r²SCAN+rVV10 predicts that a surface O atom (bonded to Ge, and to Si of the adsorbate; level with the adsorbate-free surface's top heavy atom) beside the adsorbed product of the step O-H* + SiH3(NiPr2) → O-SiH3* + HNiPr2 on Ge(100)-(2×1), with one OH and one H on each dimer, and every OH on the same side of the row (coverage 0.78 per nm²) (remark: the product may have lower forms) has a length of the O–Ge bond of 1.80 Å and an interatomic distance of the O-Si bond (substrate to adsorbate) of 1.64 Å.